Calculated properties

Within r2SCAN, Sm2SnS5 in Pbam, No. 55 (at 600 kelvin) is found to have a phonon frequency below which 50% of the heat is carried of 60 cm-1 and a phonon frequency below which 90% of the heat is carried of 143 cm-1.
SrMgCr(PO4)2 in P-1 (at 600 K) was studied in r²SCAN+U, where its phonon frequency below which 50% of the heat is carried equals 61 cm-1 and its phonon frequency below which 90% of the heat is carried equals 363 cm-1.
Within r²SCAN+rVV10, MoTeS in R3m, No. 160 (at 300 kelvin) is found to have a phonon frequency below which 50% of the heat is carried of 69 cm-1 and a phonon frequency below which 90% of the heat is carried of 115 cm-1.
CaSn2Te3 in Immm, No. 71 (at 300 kelvin) was studied in r²SCAN+rVV10, where its phonon frequency below which 50% of the heat is carried equals 51 cm-1 and its phonon frequency below which 90% of the heat is carried equals 91 cm-1.
Within r2SCAN, Cu3NbTe2S2 in Cmm2, No. 35 (at 300 kelvin) is found to have a phonon frequency below which 50% of the heat is carried of 41 cm-1 and a phonon frequency below which 90% of the heat is carried of 63 cm-1.
Within r²SCAN+U, CaV2O(PO4)2 in Pnma (at 600 K) is found to have a phonon frequency below which 50% of the heat is carried of 89 cm-1 and a phonon frequency below which 90% of the heat is carried of 375 cm-1.
LiBa2AlS4 in P21/m (at 300 K) was studied in r²SCAN+rVV10, where its phonon frequency below which 50% of the heat is carried equals 37 cm-1 and its phonon frequency below which 90% of the heat is carried equals 203 cm-1.
Within r2SCAN, In3GaN4 in Cm (at 300 K) is found to have a phonon frequency below which 50% of the heat is carried of 74 cm-1 and a phonon frequency below which 90% of the heat is carried of 155 cm-1.
Within r2SCAN, tetragonal triiron boride in I-4, No. 82 (at 600 kelvin) is found to have a phonon frequency below which 50% of the heat is carried of 76 cm-1 and a phonon frequency below which 90% of the heat is carried of 202 cm-1.
Within r2SCAN, Ca4GeSi in R-3m, No. 166 (at 300 kelvin) is found to have a phonon frequency below which 50% of the heat is carried of 72 cm-1 and a phonon frequency below which 90% of the heat is carried of 163 cm-1.
Within r²SCAN+rVV10, Sn2TeSe3 in Pm, No. 6 (at 600 kelvin) is found to have a phonon frequency below which 50% of the heat is carried of 42 cm-1 and a phonon frequency below which 90% of the heat is carried of 90 cm-1.
cadmium oxide in P6_3/mmc, No. 194 (at 300 kelvin) was studied in r2SCAN, where its phonon frequency below which 50% of the heat is carried equals 50 cm-1 and its phonon frequency below which 90% of the heat is carried equals 120 cm-1.
Na4BeAlSi4O12Cl in I-4, No. 82 (at 600 kelvin) was studied in r2SCAN, where its phonon frequency below which 50% of the heat is carried equals 58 cm-1 and its phonon frequency below which 90% of the heat is carried equals 426 cm-1.
Within r²SCAN+rVV10, indium phosphide (at 600 kelvin) is found to have a phonon frequency below which 50% of the heat is carried of 49 cm-1 and a phonon frequency below which 90% of the heat is carried of 93 cm-1.
Within r2SCAN, TaO(AsO4) in P4/n, No. 85 (at 300 kelvin) is found to have a phonon frequency below which 50% of the heat is carried of 67 cm-1 and a phonon frequency below which 90% of the heat is carried of 246 cm-1.
TbAsSe in Pnma, No. 62 (at 300 kelvin) was studied in r2SCAN, where its phonon frequency below which 50% of the heat is carried equals 77 cm-1 and its phonon frequency below which 90% of the heat is carried equals 141 cm-1.
BaSrCu2O4 in Amm2, No. 38 (at 600 kelvin) was studied in r2SCAN, where its phonon frequency below which 50% of the heat is carried equals 59 cm-1 and its phonon frequency below which 90% of the heat is carried equals 287 cm-1.
Within r²SCAN+rVV10, Ba2ZnSbAs in P2_1/m, No. 11 (at 300 kelvin) is found to have a phonon frequency below which 50% of the heat is carried of 33 cm-1 and a phonon frequency below which 90% of the heat is carried of 86 cm-1.
Within r2SCAN, magnesium aluminate in Cmcm, No. 63 (at 300 kelvin) is found to have a phonon frequency below which 50% of the heat is carried of 152 cm-1 and a phonon frequency below which 90% of the heat is carried of 410 cm-1.
nickel niobate in P321, No. 150 (at 600 kelvin) was studied in r²SCAN+U, where its phonon frequency below which 50% of the heat is carried equals 64 cm-1 and its phonon frequency below which 90% of the heat is carried equals 212 cm-1.
Within r2SCAN, praseodymium oxyselenide in P-3m1, No. 164 (at 300 kelvin) is found to have a phonon frequency below which 50% of the heat is carried of 77 cm-1 and a phonon frequency below which 90% of the heat is carried of 126 cm-1.
Within r²SCAN+rVV10, MgCdTe2 in Pmc2_1, No. 26 (at 300 kelvin) is found to have a phonon frequency below which 50% of the heat is carried of 25 cm-1 and a phonon frequency below which 90% of the heat is carried of 61 cm-1.
Sr2RhO4 in I41/acd (at 300 K) was studied in r2SCAN, where its phonon frequency below which 50% of the heat is carried equals 51 cm-1 and its phonon frequency below which 90% of the heat is carried equals 200 cm-1.
Within r2SCAN, MgTiNi2Sb2 in I-42d, No. 122 (at 300 kelvin) is found to have a phonon frequency below which 50% of the heat is carried of 71 cm-1 and a phonon frequency below which 90% of the heat is carried of 116 cm-1.
MgUB2O7 in Pbcm, No. 57 (at 600 kelvin) was studied in r2SCAN, where its phonon frequency below which 50% of the heat is carried equals 53 cm-1 and its phonon frequency below which 90% of the heat is carried equals 247 cm-1.
Cs2MoSe4 in Pnma, No. 62 (at 300 kelvin) was studied in r²SCAN+rVV10, where its phonon frequency below which 50% of the heat is carried equals 19 cm-1 and its phonon frequency below which 90% of the heat is carried equals 42 cm-1.
Ca5MgS6 in C2/m, No. 12 (at 300 kelvin) was studied in r2SCAN, where its phonon frequency below which 50% of the heat is carried equals 84 cm-1 and its phonon frequency below which 90% of the heat is carried equals 209 cm-1.
BaGa2SiS6 in P1, No. 1 (at 300 kelvin) was studied in r2SCAN, where its phonon frequency below which 50% of the heat is carried equals 34 cm-1 and its phonon frequency below which 90% of the heat is carried equals 149 cm-1.
Within r²SCAN+U, magnesium ferrite in Cmcm, No. 63 (at 300 kelvin) is found to have a phonon frequency below which 50% of the heat is carried of 89 cm-1 and a phonon frequency below which 90% of the heat is carried of 290 cm-1.
Within r²SCAN+rVV10, Ba2InTiS5 in Cmc2_1, No. 36 (at 300 kelvin) is found to have a phonon frequency below which 50% of the heat is carried of 39 cm-1 and a phonon frequency below which 90% of the heat is carried of 125 cm-1.
Ga2VMoO6 in C2/c (at 600 K) was studied in r²SCAN+U, where its phonon frequency below which 50% of the heat is carried equals 63 cm-1 and its phonon frequency below which 90% of the heat is carried equals 198 cm-1.
Ba5Au2O8 in I4/mmm, No. 139 (at 600 kelvin) was studied in r2SCAN, where its phonon frequency below which 50% of the heat is carried equals 53 cm-1 and its phonon frequency below which 90% of the heat is carried equals 355 cm-1.